Relaxed structures from a DFT study of the reaction Zn-O-H* + AlMe3 → Zn-O-AlMe2* + CH4 (next cycle's ligand exchange; following O-H* + ZnMe2 → O-ZnMe* + CH4 and then O-ZnMe* + H2O → O-Zn(OH)* + CH4; the grafted Zn is bonded to one O and one OH of the surface) on α-cristobalite SiO2(101) with 4.9 single silanols per nm²

They can include metastable forms, forms that only their symmetry keeps from distorting, and reference structures, such as a clean host or a free molecule. Many lattices were held, and may come from another functional. Learned potentials proposed many of the starting structures, and made any amorphous part.

A slab (16 H, 65 O, 32 Si and 1 Zn atoms), relaxed in r2SCAN+rVV10 with the first 40 atoms held:
114
Lattice="12.8567 0 0 -2.0524 12.6918 0 0 0 25" pbc="T T F"
H 7.08 2.814 6
H 3.353 5.987 6
H -0.375 9.16 6
H 8.755 12.333 6
H 1.73 0.184 6.474
H 10.859 3.357 6.474
H 7.132 6.53 6.474
H 3.405 9.703 6.474
O 5.86 1.102 7.332
O 2.133 4.275 7.332
O 11.262 7.448 7.332
O 7.535 10.621 7.332
Si 6.589 2.542 7.355
Si 2.862 5.715 7.355
Si -0.866 8.888 7.355
Si 8.264 12.061 7.355
Si 2.254 0.294 7.843
O 9.266 0.518 7.774
Si 11.383 3.467 7.843
O 5.539 3.691 7.774
Si 7.656 6.64 7.843
O 1.812 6.864 7.774
Si 3.929 9.813 7.843
O 10.942 10.037 7.774
O 0 2.816 7.898
O 9.129 5.989 7.898
O 5.402 9.162 7.898
O 1.675 12.335 7.898
Si 5.232 0.017 8.345
O 2.383 1.84 8.29
Si 1.505 3.19 8.345
O 11.512 5.013 8.29
Si 10.634 6.363 8.345
O 7.785 8.186 8.29
Si 6.907 9.536 8.345
O 4.058 11.358 8.29
O 7.806 2.577 8.414
O 4.078 5.75 8.414
O 0.351 8.923 8.414
O 9.48 12.096 8.414
Si 9.107 1.721 8.849
O 10.409 2.676 8.866
Si 5.375 4.889 8.853
O 6.679 5.845 8.867
Si 1.653 8.068 8.855
O 2.955 9.023 8.866
Si 10.78 11.239 8.852
O -0.773 12.194 8.865
O 5.278 0.662 9.821
O 1.54 3.839 9.821
O 10.627 6.999 9.831
O 6.917 10.166 9.83
O 8.927 1.138 10.348
O 5.158 4.287 10.336
O 1.476 7.516 10.366
O 10.578 10.673 10.35
Si 4.573 0.405 11.241
O 0.062 2.197 11.226
O 1.735 11.684 11.189
Si 0.865 3.605 11.263
O 9.172 5.388 11.309
Si 9.976 6.795 11.295
O 5.487 8.511 11.302
Si 6.275 9.922 11.285
O 3.559 1.613 11.564
O -0.132 4.827 11.595
O 8.987 8.026 11.638
O 5.246 11.139 11.609
Si 9.421 1.384 11.87
Si 5.652 4.489 11.867
Si 1.95 7.719 11.902
Si 11.078 10.896 11.875
O 10.881 0.758 12.139
O 7.121 3.855 12.071
O -0.313 10.26 12.092
O 9.527 2.948 12.23
O 5.778 6.053 12.222
O 3.415 7.103 12.169
O -1.634 12.468 12.232
O 2.071 9.29 12.304
O 5.731 0.415 12.384
Si 12.43 1.145 12.365
O 2.02 3.593 12.399
Si 8.641 4.296 12.389
O 11.163 6.798 12.394
Si 4.979 7.44 12.425
O 7.438 9.997 12.401
Si 1.217 10.684 12.37
Si 3.336 2.714 12.736
Si 5.04 12.313 12.693
O 8.359 0.599 12.823
O 4.608 3.706 12.832
Si -0.375 5.938 12.754
O 0.887 6.95 12.849
Si 8.77 9.149 12.797
O 10.036 10.152 12.855
O -0.198 1.826 13.829
O 1.528 11.378 13.793
O 8.727 4.883 13.894
O 5.354 8.008 13.883
O 3.006 1.933 14.13
H 3.292 1.009 14.182
H 0.71 1.79 14.164
O -0.677 5.208 14.174
H 9.586 5.169 14.227
O 4.732 11.612 14.173
H -0.424 4.282 14.263
O 8.578 8.502 14.264
H 7.718 8.091 14.424
H 4.723 8.43 14.532
Zn 2.922 10.56 14.624
H 5.459 11.139 14.6
O 3.834 9.311 15.563
H 3.293 8.742 16.117

A slab (1 Al, 3 C, 25 H, 65 O, 32 Si and 1 Zn atoms), relaxed in r2SCAN+rVV10 with the first 40 atoms held:
127
Lattice="12.8567 0 0 -2.0524 12.6918 0 0 0 27.5" pbc="T T F"
H 7.08 2.814 6
H 3.353 5.987 6
H -0.375 9.16 6
H 8.755 12.333 6
H 1.73 0.184 6.474
H 10.859 3.357 6.474
H 7.132 6.53 6.474
H 3.405 9.703 6.474
O 5.86 1.102 7.332
O 2.133 4.275 7.332
O 11.262 7.448 7.332
O 7.535 10.621 7.332
Si 6.589 2.542 7.355
Si 2.862 5.715 7.355
Si -0.866 8.888 7.355
Si 8.264 12.061 7.355
Si 2.254 0.294 7.843
O 9.266 0.518 7.774
Si 11.383 3.467 7.843
O 5.539 3.691 7.774
Si 7.656 6.64 7.843
O 1.812 6.864 7.774
Si 3.929 9.813 7.843
O 10.942 10.037 7.774
O 0 2.816 7.898
O 9.129 5.989 7.898
O 5.402 9.162 7.898
O 1.675 12.335 7.898
Si 5.232 0.017 8.345
O 2.383 1.84 8.29
Si 1.505 3.19 8.345
O 11.512 5.013 8.29
Si 10.634 6.363 8.345
O 7.785 8.186 8.29
Si 6.907 9.536 8.345
O 4.058 11.358 8.29
O 7.806 2.577 8.414
O 4.078 5.75 8.414
O 0.351 8.923 8.414
O 9.48 12.096 8.414
Si 9.104 1.721 8.847
Si 5.376 4.895 8.838
O 10.409 2.672 8.868
O 6.682 5.845 8.868
Si 1.652 8.065 8.856
O 2.955 9.021 8.863
Si 10.778 11.235 8.857
O -0.775 12.193 8.865
O 5.289 0.657 9.825
O 10.676 6.986 9.831
O 6.899 10.188 9.829
O 1.533 3.784 9.855
O 8.885 1.147 10.342
O 5.148 4.29 10.315
O 1.48 7.479 10.349
O 10.566 10.656 10.348
Si 4.562 0.358 11.223
O 1.757 11.635 11.172
O 0.083 2.133 11.292
Si 0.888 3.537 11.317
O 9.255 5.326 11.283
Si 10.051 6.737 11.294
O 5.537 8.493 11.28
Si 6.297 9.916 11.3
O 3.562 1.576 11.572
O 9.028 7.94 11.629
O -0.092 4.762 11.681
O 5.259 11.099 11.714
Si 5.711 4.496 11.812
Si 9.415 1.345 11.856
Si 1.996 7.702 11.874
Si 11.104 10.828 11.871
O 10.858 0.663 12.042
O 7.165 3.813 11.956
O -0.288 10.186 12.024
O 3.464 7.054 12.079
O 5.861 6.049 12.198
O 2.113 9.263 12.241
O 9.553 2.897 12.271
Si 8.675 4.256 12.342
O -1.644 12.395 12.262
O 5.699 0.381 12.404
Si 12.389 1.053 12.375
O 11.215 6.733 12.411
Si 5.005 7.415 12.377
O 7.49 9.953 12.387
Si 1.238 10.625 12.368
O 2.05 3.479 12.461
Si 3.437 2.701 12.72
O 8.347 0.599 12.829
O 4.673 3.732 12.795
Si -0.292 5.92 12.809
O 0.964 6.926 12.842
Si 8.794 9.072 12.766
Si 5.038 12.297 12.761
O 10.073 10.054 12.853
O 8.782 4.949 13.81
O 1.394 11.334 13.777
O 12.432 1.681 13.872
O 5.186 7.998 13.875
O 3.431 1.874 14.147
H 6.09 8.12 14.195
O 8.422 8.365 14.184
H 0.434 1.83 14.278
O -0.418 5.291 14.294
O 4.629 11.785 14.268
H 8.837 7.516 14.376
H 7.255 2.485 14.531
H 8.347 4.443 14.519
H 11.703 4.691 14.45
Zn 2.579 12.462 14.551
H 3.833 2.32 14.904
H 5.224 11.92 15.032
C 7.213 2.81 15.578
H 6.569 3.696 15.644
H 8.232 3.095 15.882
H 6.683 12.528 15.921
O 5.064 0.675 16.146
Al 6.697 1.343 16.828
C 5.992 12.556 16.778
H 4.445 0.517 16.867
H 5.611 11.538 16.943
H 8.712 0.039 17.633
C 6.138 1.882 18.639
H 5.323 2.618 18.635
H 6.96 2.344 19.197
H 5.799 1.037 19.252

A slab (1 Al, 3 C, 25 H, 65 O, 32 Si and 1 Zn atoms), relaxed in r2SCAN+rVV10 with the first 40 atoms held:
127
Lattice="12.8567 0 0 -2.0524 12.6918 0 0 0 27.5" pbc="T T F"
H 7.08 2.814 6
H 3.353 5.987 6
H -0.375 9.16 6
H 8.755 12.333 6
H 1.73 0.184 6.474
H 10.859 3.357 6.474
H 7.132 6.53 6.474
H 3.405 9.703 6.474
O 5.86 1.102 7.332
O 2.133 4.275 7.332
O 11.262 7.448 7.332
O 7.535 10.621 7.332
Si 6.589 2.542 7.355
Si 2.862 5.715 7.355
Si -0.866 8.888 7.355
Si 8.264 12.061 7.355
Si 2.254 0.294 7.843
O 9.266 0.518 7.774
Si 11.383 3.467 7.843
O 5.539 3.691 7.774
Si 7.656 6.64 7.843
O 1.812 6.864 7.774
Si 3.929 9.813 7.843
O 10.942 10.037 7.774
O 0 2.816 7.898
O 9.129 5.989 7.898
O 5.402 9.162 7.898
O 1.675 12.335 7.898
Si 5.232 0.017 8.345
O 2.383 1.84 8.29
Si 1.505 3.19 8.345
O 11.512 5.013 8.29
Si 10.634 6.363 8.345
O 7.785 8.186 8.29
Si 6.907 9.536 8.345
O 4.058 11.358 8.29
O 7.806 2.577 8.414
O 4.078 5.75 8.414
O 0.351 8.923 8.414
O 9.48 12.096 8.414
Si 5.374 4.895 8.847
Si 9.107 1.722 8.853
O 10.41 2.674 8.868
O 6.683 5.843 8.867
Si 1.651 8.063 8.852
O 2.952 9.023 8.864
Si 10.778 11.236 8.857
O -0.774 12.191 8.865
O 5.245 0.641 9.841
O 1.526 3.821 9.829
O 10.681 6.986 9.832
O 6.946 10.188 9.82
O 5.14 4.327 10.339
O 1.479 7.448 10.331
O 8.912 1.171 10.365
O 10.56 10.663 10.351
O 5.52 8.474 11.194
Si 4.56 0.402 11.28
O 0.108 2.133 11.254
Si 0.878 3.562 11.28
O 9.255 5.314 11.261
Si 10.05 6.728 11.29
Si 6.296 9.89 11.258
O 1.708 11.697 11.278
O -0.152 4.756 11.631
O 9.016 7.928 11.615
O 5.255 11.077 11.624
O 3.607 1.637 11.672
Si 9.405 1.356 11.897
Si 5.677 4.521 11.851
Si 1.97 7.688 11.858
Si 11.078 10.833 11.881
O 7.139 3.851 11.987
O 10.873 0.739 12.121
O 3.448 7.072 12.1
O -0.32 10.182 12.052
O 2.093 9.258 12.18
O 5.841 6.079 12.253
Si 4.99 7.451 12.345
O -1.663 12.397 12.279
O 5.738 0.366 12.421
Si 12.428 1.092 12.382
O 9.49 2.903 12.357
O 2.041 3.586 12.4
Si 8.651 4.289 12.354
O 11.201 6.736 12.421
O 7.448 9.91 12.391
Si 1.21 10.601 12.394
Si 5.044 12.229 12.725
O 8.349 0.542 12.832
Si 3.378 2.779 12.813
Si -0.316 5.89 12.788
O 0.931 6.919 12.82
Si 8.773 9.049 12.758
O 10.03 10.059 12.847
O 4.658 3.773 12.852
O 8.769 5.066 13.782
O 5.216 8.174 13.795
O -0.255 1.775 13.853
O 1.39 11.152 13.874
H 6.126 8.137 14.128
H 0.638 1.78 14.223
O -0.444 5.208 14.247
O 8.413 8.321 14.171
O 4.724 11.548 14.198
O 3.093 2.142 14.266
H -0.618 4.261 14.276
H 8.787 7.44 14.302
H 4.899 10.598 14.275
H 8.505 4.549 14.557
Zn 2.51 12.302 14.643
H 3.86 1.904 14.859
H 8.172 2.473 14.904
H 6.824 3.583 15.25
O 5.049 1.024 15.61
C 7.524 2.868 15.697
Al 6.506 1.367 16.428
H 8.157 3.376 16.433
H 5.797 12.129 17.401
H 4.575 2.431 17.679
C 7.166 0.184 17.822
H 6.105 3.255 18.192
H 4.307 12.327 18.317
C 5.077 3.003 18.465
H 7.728 0.719 18.594
H 4.528 3.934 18.604
H 5.081 2.425 19.386

A slab (1 Al, 3 C, 25 H, 65 O, 32 Si and 1 Zn atoms), relaxed in r2SCAN+rVV10 with the first 40 atoms held:
127
Lattice="12.8567 0 0 -2.0524 12.6918 0 0 0 27.5" pbc="T T F"
H 7.08 2.814 6
H 3.353 5.987 6
H -0.375 9.16 6
H 8.755 12.333 6
H 1.73 0.184 6.474
H 10.859 3.357 6.474
H 7.132 6.53 6.474
H 3.405 9.703 6.474
O 5.86 1.102 7.332
O 2.133 4.275 7.332
O 11.262 7.448 7.332
O 7.535 10.621 7.332
Si 6.589 2.542 7.355
Si 2.862 5.715 7.355
Si -0.866 8.888 7.355
Si 8.264 12.061 7.355
Si 2.254 0.294 7.843
O 9.266 0.518 7.774
Si 11.383 3.467 7.843
O 5.539 3.691 7.774
Si 7.656 6.64 7.843
O 1.812 6.864 7.774
Si 3.929 9.813 7.843
O 10.942 10.037 7.774
O 0 2.816 7.898
O 9.129 5.989 7.898
O 5.402 9.162 7.898
O 1.675 12.335 7.898
Si 5.232 0.017 8.345
O 2.383 1.84 8.29
Si 1.505 3.19 8.345
O 11.512 5.013 8.29
Si 10.634 6.363 8.345
O 7.785 8.186 8.29
Si 6.907 9.536 8.345
O 4.058 11.358 8.29
O 7.806 2.577 8.414
O 4.078 5.75 8.414
O 0.351 8.923 8.414
O 9.48 12.096 8.414
Si 9.108 1.719 8.853
O 10.408 2.677 8.867
Si 5.378 4.894 8.856
O 6.682 5.849 8.865
Si 1.65 8.065 8.855
O 2.955 9.019 8.864
Si 10.779 11.236 8.856
O -0.776 12.194 8.865
O 5.22 0.652 9.835
O 1.516 3.847 9.814
O 10.646 7.007 9.824
O 6.964 10.182 9.817
O 1.457 7.484 10.349
O 10.573 10.657 10.348
O 8.925 1.145 10.357
O 5.198 4.344 10.368
O 0.061 2.188 11.239
O 9.177 5.362 11.249
O 5.453 8.528 11.196
Si 6.259 9.931 11.233
Si 4.542 0.434 11.287
Si 0.833 3.613 11.251
Si 9.968 6.779 11.264
O 1.704 11.72 11.293
O 5.238 11.154 11.514
O -0.194 4.82 11.572
O 8.949 7.99 11.591
O 3.577 1.675 11.652
Si 9.401 1.368 11.891
Si 5.654 4.571 11.908
Si 1.913 7.728 11.887
Si 11.065 10.869 11.881
O 3.39 7.117 12.146
O -0.336 10.236 12.115
O 10.869 0.775 12.168
O 7.12 3.957 12.188
O 2.039 9.287 12.247
O -1.674 12.441 12.234
O 9.482 2.934 12.267
O 5.772 6.14 12.287
O 5.753 0.448 12.39
Si 12.429 1.136 12.383
O 1.996 3.665 12.369
Si 8.674 4.325 12.396
O 11.123 6.802 12.397
Si 4.93 7.515 12.36
O 7.384 9.964 12.394
Si 1.197 10.669 12.453
Si -0.408 5.934 12.733
Si 8.721 9.111 12.742
Si 5.025 12.264 12.658
O 8.339 0.56 12.828
Si 3.308 2.816 12.782
O 0.864 6.926 12.83
O 9.984 10.112 12.831
O 4.602 3.795 12.861
O -0.167 1.811 13.842
O 5.173 8.274 13.796
O 8.931 4.998 13.858
O 1.412 11.287 13.89
O -0.763 5.198 14.145
H 6.077 8.197 14.141
H 4.989 10.518 14.09
O 4.708 11.449 14.071
H 0.746 1.765 14.169
O 2.922 2.189 14.219
H 9.848 4.967 14.172
O 8.355 8.388 14.157
H -0.347 4.345 14.322
H 8.762 7.533 14.34
H 3.631 1.74 14.73
H 5.743 1.46 14.751
Zn 2.775 11.696 15.037
O 5.102 1.042 15.338
H 8.131 0.203 16.394
H 3.489 10.088 16.552
C 3.149 11.061 16.935
Al 5.655 0.566 17.015
H 7.88 1.836 16.999
C 7.589 0.788 17.145
H 2.21 10.885 17.463
H 3.915 11.251 17.704
H 3.332 0.926 18.049
H 7.985 0.496 18.124
C 4.363 1.141 18.351
H 4.423 2.22 18.528
H 4.519 0.655 19.321

A slab (1 Al, 3 C, 25 H, 65 O, 32 Si and 1 Zn atoms), relaxed in r2SCAN+rVV10 with the first 40 atoms held:
127
Lattice="12.8567 0 0 -2.0524 12.6918 0 0 0 27.5" pbc="T T F"
H 7.08 2.814 6
H 3.353 5.987 6
H -0.375 9.16 6
H 8.755 12.333 6
H 1.73 0.184 6.474
H 10.859 3.357 6.474
H 7.132 6.53 6.474
H 3.405 9.703 6.474
O 5.86 1.102 7.332
O 2.133 4.275 7.332
O 11.262 7.448 7.332
O 7.535 10.621 7.332
Si 6.589 2.542 7.355
Si 2.862 5.715 7.355
Si -0.866 8.888 7.355
Si 8.264 12.061 7.355
Si 2.254 0.294 7.843
O 9.266 0.518 7.774
Si 11.383 3.467 7.843
O 5.539 3.691 7.774
Si 7.656 6.64 7.843
O 1.812 6.864 7.774
Si 3.929 9.813 7.843
O 10.942 10.037 7.774
O 0 2.816 7.898
O 9.129 5.989 7.898
O 5.402 9.162 7.898
O 1.675 12.335 7.898
Si 5.232 0.017 8.345
O 2.383 1.84 8.29
Si 1.505 3.19 8.345
O 11.512 5.013 8.29
Si 10.634 6.363 8.345
O 7.785 8.186 8.29
Si 6.907 9.536 8.345
O 4.058 11.358 8.29
O 7.806 2.577 8.414
O 4.078 5.75 8.414
O 0.351 8.923 8.414
O 9.48 12.096 8.414
Si 9.108 1.719 8.853
O 10.408 2.677 8.868
Si 5.378 4.894 8.856
O 6.682 5.849 8.866
Si 1.65 8.065 8.855
O 2.955 9.019 8.864
Si 10.779 11.236 8.855
O -0.776 12.194 8.865
O 5.222 0.652 9.835
O 1.515 3.844 9.816
O 10.647 7.006 9.824
O 6.962 10.18 9.818
O 1.458 7.481 10.348
O 10.568 10.656 10.346
O 8.926 1.144 10.357
O 5.197 4.344 10.367
O 0.062 2.183 11.242
O 9.182 5.355 11.248
O 5.455 8.522 11.199
Si 6.26 9.926 11.235
Si 4.542 0.429 11.286
Si 0.835 3.607 11.254
Si 9.97 6.774 11.264
O 1.704 11.714 11.282
O 5.237 11.147 11.52
O -0.192 4.814 11.577
O 8.948 7.982 11.593
O 3.576 1.668 11.652
Si 9.402 1.363 11.892
Si 5.654 4.566 11.907
Si 1.915 7.724 11.886
Si 11.064 10.863 11.878
O 3.392 7.112 12.146
O -0.336 10.228 12.103
O 10.869 0.768 12.17
O 7.121 3.952 12.182
O 2.041 9.284 12.244
O -1.673 12.434 12.235
O 9.483 2.928 12.27
O 5.774 6.135 12.289
O 5.75 0.439 12.392
Si 12.43 1.129 12.385
O 1.997 3.657 12.372
Si 8.675 4.32 12.394
O 11.124 6.797 12.398
Si 4.932 7.509 12.362
O 7.386 9.958 12.395
Si 1.196 10.664 12.441
Si -0.406 5.931 12.736
Si 8.723 9.105 12.743
Si 5.023 12.259 12.662
O 8.339 0.555 12.827
Si 3.311 2.808 12.784
O 0.866 6.923 12.83
O 9.987 10.104 12.83
O 4.603 3.79 12.859
O -0.167 1.8 13.846
O 5.174 8.266 13.799
O 8.929 4.994 13.857
O 1.406 11.288 13.876
O -0.76 5.2 14.15
H 6.078 8.186 14.144
H 5.006 10.522 14.103
O 4.708 11.447 14.078
H 0.744 1.753 14.175
O 2.93 2.181 14.222
H 9.846 4.964 14.17
O 8.357 8.383 14.159
H -0.338 4.352 14.334
H 8.765 7.529 14.342
H 3.634 1.722 14.732
H 5.748 1.429 14.829
Zn 2.768 11.656 15.038
O 5.077 1.006 15.376
H 8.062 0.252 16.513
H 3.51 10.038 16.545
C 3.105 10.986 16.927
Al 5.557 0.504 17.069
C 7.479 0.748 17.299
H 7.754 1.809 17.272
H 2.146 10.761 17.398
H 3.815 11.193 17.743
H 3.175 0.804 17.984
H 7.845 0.362 18.257
C 4.184 1.033 18.344
H 4.214 2.112 18.534
H 4.296 0.54 19.315

A slab (1 Al, 3 C, 25 H, 65 O, 32 Si and 1 Zn atoms), relaxed in r2SCAN+rVV10 with the first 40 atoms held:
127
Lattice="12.8567 0 0 -2.0524 12.6918 0 0 0 27.5" pbc="T T F"
H 7.08 2.814 6
H 3.353 5.987 6
H -0.375 9.16 6
H 8.755 12.333 6
H 1.73 0.184 6.474
H 10.859 3.357 6.474
H 7.132 6.53 6.474
H 3.405 9.703 6.474
O 5.86 1.102 7.332
O 2.133 4.275 7.332
O 11.262 7.448 7.332
O 7.535 10.621 7.332
Si 6.589 2.542 7.355
Si 2.862 5.715 7.355
Si -0.866 8.888 7.355
Si 8.264 12.061 7.355
Si 2.254 0.294 7.843
O 9.266 0.518 7.774
Si 11.383 3.467 7.843
O 5.539 3.691 7.774
Si 7.656 6.64 7.843
O 1.812 6.864 7.774
Si 3.929 9.813 7.843
O 10.942 10.037 7.774
O 0 2.816 7.898
O 9.129 5.989 7.898
O 5.402 9.162 7.898
O 1.675 12.335 7.898
Si 5.232 0.017 8.345
O 2.383 1.84 8.29
Si 1.505 3.19 8.345
O 11.512 5.013 8.29
Si 10.634 6.363 8.345
O 7.785 8.186 8.29
Si 6.907 9.536 8.345
O 4.058 11.358 8.29
O 7.806 2.577 8.414
O 4.078 5.75 8.414
O 0.351 8.923 8.414
O 9.48 12.096 8.414
Si 9.103 1.719 8.847
Si 5.381 4.895 8.85
O 10.41 2.67 8.868
O 6.683 5.849 8.865
Si 1.65 8.066 8.86
O 2.956 9.016 8.863
Si 10.774 11.236 8.854
O -0.777 12.191 8.867
O 5.257 0.639 9.839
O 1.536 3.789 9.845
O 10.677 7.011 9.819
O 6.945 10.184 9.819
O 8.873 1.141 10.335
O 10.517 10.67 10.342
O 5.208 4.327 10.354
O 1.461 7.496 10.361
O 9.295 5.272 11.203
O 5.514 8.477 11.2
O 1.774 11.62 11.225
Si 4.618 0.328 11.289
O 0.134 2.108 11.318
Si 0.908 3.53 11.305
Si 10.029 6.716 11.259
Si 6.293 9.896 11.259
O 8.967 7.876 11.616
O 5.264 11.083 11.624
O 3.604 1.539 11.678
O -0.114 4.728 11.65
Si 9.404 1.311 11.851
Si 5.727 4.54 11.874
Si 1.948 7.703 11.898
O -0.321 10.158 11.944
Si 11.066 10.792 11.861
O 10.865 0.642 11.999
O 7.198 3.922 12.098
O 3.43 7.083 12.1
O 9.564 2.866 12.263
O 5.82 6.097 12.282
O 2.047 9.249 12.322
O -1.687 12.344 12.328
O 5.78 0.339 12.42
Si 12.389 1.032 12.365
O 2.089 3.545 12.417
Si 8.753 4.259 12.353
O 11.193 6.746 12.381
Si 4.969 7.47 12.355
O 7.459 9.902 12.379
Si 1.177 10.625 12.39
Si 3.442 2.727 12.748
O 8.369 0.55 12.83
O 4.688 3.743 12.827
Si -0.349 5.886 12.762
O 0.929 6.865 12.844
Si 8.757 9.015 12.752
O 10.048 9.984 12.833
Si 5.076 12.208 12.771
O 12.515 1.757 13.827
O 8.975 4.96 13.809
O 5.165 8.198 13.804
O 1.23 11.311 13.803
H 9.885 4.943 14.144
O 3.291 2.016 14.23
O -0.726 5.189 14.19
H 6.067 8.189 14.157
O 8.387 8.31 14.174
H 4.796 10.541 14.228
O 4.958 11.494 14.233
H 8.725 7.42 14.327
H -0.303 4.345 14.384
H 12.237 1.245 14.591
Zn 3.563 -0.001 14.954
H 3.582 2.542 14.995
H 3.988 12.557 15.487
O 5.348 0.514 15.684
H 1.623 0.53 16.244
H 4.88 3.446 16.525
C 2.499 0.102 16.749
H 3.144 3.201 16.801
H 0.248 11.732 16.925
C 4.148 2.901 17.136
Al 4.49 0.951 17.193
H 2.437 0.565 17.746
H 4.235 3.33 18.141
H 3.104 11.672 18.72
C 5.114 0.07 18.818
H 6.124 0.402 19.085
H 4.479 0.287 19.685

A slab (1 Al, 3 C, 25 H, 65 O, 32 Si and 1 Zn atoms), relaxed in r2SCAN+rVV10 with the first 40 atoms held:
127
Lattice="12.8567 0 0 -2.0524 12.6918 0 0 0 27.5" pbc="T T F"
H 7.08 2.814 6
H 3.353 5.987 6
H -0.375 9.16 6
H 8.755 12.333 6
H 1.73 0.184 6.474
H 10.859 3.357 6.474
H 7.132 6.53 6.474
H 3.405 9.703 6.474
O 5.86 1.102 7.332
O 2.133 4.275 7.332
O 11.262 7.448 7.332
O 7.535 10.621 7.332
Si 6.589 2.542 7.355
Si 2.862 5.715 7.355
Si -0.866 8.888 7.355
Si 8.264 12.061 7.355
Si 2.254 0.294 7.843
O 9.266 0.518 7.774
Si 11.383 3.467 7.843
O 5.539 3.691 7.774
Si 7.656 6.64 7.843
O 1.812 6.864 7.774
Si 3.929 9.813 7.843
O 10.942 10.037 7.774
O 0 2.816 7.898
O 9.129 5.989 7.898
O 5.402 9.162 7.898
O 1.675 12.335 7.898
Si 5.232 0.017 8.345
O 2.383 1.84 8.29
Si 1.505 3.19 8.345
O 11.512 5.013 8.29
Si 10.634 6.363 8.345
O 7.785 8.186 8.29
Si 6.907 9.536 8.345
O 4.058 11.358 8.29
O 7.806 2.577 8.414
O 4.078 5.75 8.414
O 0.351 8.923 8.414
O 9.48 12.096 8.414
Si 9.108 1.719 8.853
O 10.408 2.677 8.868
Si 5.379 4.894 8.856
O 6.682 5.849 8.866
Si 1.65 8.065 8.855
O 2.955 9.019 8.864
Si 10.779 11.236 8.855
O -0.776 12.194 8.865
O 5.223 0.652 9.835
O 1.515 3.841 9.817
O 10.647 7.006 9.824
O 6.962 10.179 9.818
O 1.46 7.481 10.349
O 10.567 10.655 10.345
O 8.925 1.142 10.356
O 5.198 4.343 10.367
O 0.057 2.184 11.245
O 9.181 5.357 11.247
O 5.454 8.523 11.201
Si 6.259 9.927 11.235
Si 4.541 0.428 11.285
Si 0.835 3.607 11.256
Si 9.97 6.775 11.264
O 1.702 11.714 11.276
O 5.238 11.149 11.521
O -0.188 4.816 11.579
O 8.949 7.984 11.593
O 3.576 1.667 11.652
Si 9.401 1.363 11.891
Si 5.655 4.566 11.906
Si 1.915 7.726 11.886
Si 11.063 10.864 11.877
O 3.391 7.113 12.149
O -0.337 10.227 12.1
O 10.867 0.766 12.171
O 7.122 3.952 12.183
O 2.042 9.286 12.244
O -1.674 12.435 12.233
O 9.484 2.928 12.266
O 5.774 6.135 12.287
O 5.746 0.436 12.393
Si 12.427 1.128 12.386
O 1.996 3.651 12.377
Si 8.676 4.32 12.393
O 11.124 6.797 12.398
Si 4.932 7.509 12.363
O 7.386 9.959 12.396
Si 1.194 10.666 12.438
Si -0.405 5.933 12.736
Si 8.723 9.106 12.743
Si 5.022 12.26 12.662
O 8.336 0.559 12.827
Si 3.314 2.805 12.786
O 0.866 6.927 12.83
O 9.987 10.105 12.83
O 4.603 3.79 12.858
O -0.171 1.795 13.848
O 5.177 8.262 13.802
O 8.931 4.992 13.856
O 1.403 11.293 13.871
H 6.082 8.183 14.144
H 5.016 10.527 14.111
O 4.709 11.449 14.079
H 0.74 1.745 14.179
O 2.94 2.177 14.225
H 9.85 4.965 14.167
O -0.76 5.204 14.151
O 8.357 8.385 14.159
H -0.331 4.361 14.341
H 8.77 7.533 14.347
H 3.642 1.719 14.736
H 5.759 1.417 14.862
Zn 2.767 11.649 15.035
O 5.084 0.991 15.402
H 8.068 0.179 16.5
H 3.477 9.997 16.515
C 3.093 10.947 16.915
Al 5.572 0.455 17.084
C 7.5 0.668 17.301
H 7.792 1.725 17.294
H 2.131 10.732 17.385
H 3.81 11.126 17.731
H 3.204 0.788 18.023
H 7.867 0.256 18.247
C 4.221 0.982 18.382
H 4.278 2.054 18.603
H 4.326 0.459 19.339
